With PBEsol, we obtain for the (010) surface plane of Ba2Au6AgZn [C2/m] (slab thickness = 13.8 Å) a surface energy per unit area of 0.66 J/m2.

Calculations on the (001) surface plane of europium(II) molybdate (EuMoO4) [I41/a] (slab thickness = 5.8 Å) with PBEsol yield a surface energy per unit area of 0.52 J/m2.

With r2SCAN+rVV10, we obtain for the (010) surface plane of La6GeTe5 [C2/m] (slab thickness = 13.5 Å) (remark: doubtful: it includes the strain energy of another functional's geometry) a surface energy per unit area of 0.83 J/m2.

Calculations on the (101) surface of NiAuSn4 [P4/mmm] (3.7 Å film) with r²SCAN yield a surface energy per unit area of 0.51 J/m2.

Calculations on the (11-20) surface of CuGeAsS [R3m] (7.6 Å film) with r²SCAN yield a surface energy per unit area of 0.62 J/m2.

With HSE06, we obtain for the (010) surface plane of W2Mo13 [P-1] (slab thickness = 12.8 Å) (remark: doubtful: it includes the strain energy of another functional's geometry) a surface energy per unit area of 3.40 J/m2.

Calculations on the (100) surface plane of Zr4CoPt [I422] (slab thickness = 9.7 Å) with r²SCAN yield a surface energy per unit area of 1.90 J/m2.

With r²SCAN, we obtain for the (101) surface plane of LuPb2 [I4/mmm] (slab thickness = 10.9 Å) a surface energy per unit area of 0.66 J/m2.

With PET-OMAD-S (machine-learned potential), we obtain for the (110) surface plane of MgTaRu2 [Fm-3m] (slab thickness = 8.8 Å) a surface energy per unit area of 2.38 J/m2.

With vdW-DF-C09, we obtain for the (010) surface of Fe2Pt3Al [Cmmm] (17.5 Å film) (remark: doubtful: it includes the strain energy of another functional's geometry) a surface energy per unit area of 2.46 J/m2.

With SCAN+rVV10, we obtain for the (110) surface plane of wolframite-type iron(II) molybdate (slab thickness = 10.7 Å) (remark: doubtful: it includes the strain energy of another functional's geometry) a surface energy per unit area of 1.79 J/m2.

Calculations on the (110) surface plane of Sc2PdAg [P4/mmm] (slab thickness = 14.1 Å) with vdW-DF3-opt2 (remark: doubtful: it includes the strain energy of another functional's geometry) yield a surface energy per unit area of 1.33 J/m2.